First-principles data

Compound & Symmetry & Theory & Remark & Excess enthalpy over a mechanical mixture of Fm$\bar{3}$m NaH and Fm$\bar{3}$m RbH [meV/atom] \\
\hline
RbNaH$_{2}$ & P4/mmm, no. 123 & LDA (VWN) & doubtful: it includes the strain energy of another functional's geometry & 104.5 \\